compound & space group & case & functional & remark & result \\
\hline
SiC & P6$_3$mc & 4H, relaxed (pure) shear in the (11$\bar{2}$2)[11$\bar{2}$$\bar{3}$] system & PBEsol & - & shear force per unit deformed area at 31.5% shear strain 45.9 GPa \\
reaction Ti(N(CH3)2)2Cl2* → Ti(N(CH3)2)Cl2* + N(CH3)2* on N/Ti-terminated TiN(100) & - & - & rev-vdW-DF2 & this method puts whole depositions too far uphill & reaction energy for separately adsorbed reactants and products 1.10 eV \\